Calculated properties

r2SCAN+rVV10 gives a gain peak (mostly the antisymmetric C-H stretch of CH3 bonded to Si) in the infrared difference spectrum (after less before, reacting groups only, field normal to the surface, 20 cm-1 line width) of the step O-H* + SiMe3(NMe2) → O-SiMe3* + HNMe2 on α-quartz SiO₂(101̄0) surface with 7.6 vicinal silanols/nm² (1.3 nm² cell) (remark: such values missed their lab check in r2SCAN+rVV10; the product may have lower forms) a harmonic frequency of 3100 cm⁻¹.

HSE06 at r2SCAN's lattice predicts that Mg on Si's site next to Ti on Si's site in beta-Si3N4 (space group P63/m) (charge -1, C1 symmetry, local vibrational mode: the 2nd highest of 4, mostly of atoms other than the defect's Mg) (remark: may lie within the host's longitudinal optical band) has a harmonic vibrational frequency of 1153 cm⁻¹.

DFT-PBEsol predicts that the band of the symmetric N-C stretch of CH2 bonded to C and N (mixed with the N-Si stretch of SiH2 bonded to N and O; rock of CH3 bonded to C; the lower in wavenumber of 2 such; one mode per cell) at the reacting site before the step O-SiH2(NEt2)* + H2O → O-SiH2(OH)* + HNEt2 (earlier: SiH2(NEt2)2 binds at O-H and loses NEt2 as HNEt2) on a-InGaZnO₄ terminated by OH at an areal density of 6.9 nm⁻² (1.2 nm² cell) (remark: such values missed their lab check in r2SCAN+rVV10; one small patch, and a learned potential made the glass) has a harmonic frequency of 645 cm⁻¹.

PBEsol at r2SCAN's lattice gives Mg_Si–Ti_Si in 4H-silicon carbide (4H polytype, charge 0, C1 symmetry, local vibrational mode: the highest of 4, mostly of atoms other than the defect's Mg, in a phonon gap) (remark: its lab check passed, but had no case like this; the ground state's spin is unsure) a harmonic vibrational frequency of 665 cm⁻¹.

DFT (r2SCAN) predicts that B on Ga's site next to Mn on Ga's site in wurtzite GaN (space group P63mc) (charge 0, C1 symmetry, local vibrational mode: the 3rd highest of 9) (remark: may lie within the host's longitudinal optical band) has a harmonic vibrational frequency of 752 cm⁻¹ and a harmonic vibrational frequency with the defect's ¹¹B replaced by ¹⁰B of 765 cm⁻¹.

rev-vdW-DF2 predicts that the band of the Ge-Si stretch of SiH3 bonded to Ge (one mode per cell) at the reacting site after the step Si2H6(g) → SiH3* + SiH3* (at two bonded surface atoms (bare Si and bare Ge)) on otherwise H-covered Si(110) (1.3 nm² cell) (remark: the product may have lower forms; less sure, as it couples to atoms that were held) has a harmonic frequency of 324 cm⁻¹.

rev-vdW-DF2 gives the band of the umbrella of CH3 bonded to C (2 modes per cell) at the reacting site before the step ZnEt* → Zn* + Et* (earlier: ZnEt2 dissociates at its bond to Et) on bare Ir(111) (1.0 nm² cell) (remark: such values missed their lab check in r2SCAN+rVV10) an ω_harm (intensity-weighted mean) of 1355 cm⁻¹.

rev-vdW-DF2 predicts that the band of the bend of OH bonded to two Al (the higher in wavenumber of 2 such; one mode per cell) at the reacting site after the step O-H* + Ru(EtCp)2 → O-Ru(EtCp)* + EtCpH on hydroxylated α-Al₂O₃(0001) surface with 15.3 bridging OH groups per nm² (1.4 nm² cell) (remark: such values missed their lab check in r2SCAN+rVV10; the product may have lower forms; less sure, as it couples to atoms that were held) has a harmonic frequency of 782 cm⁻¹.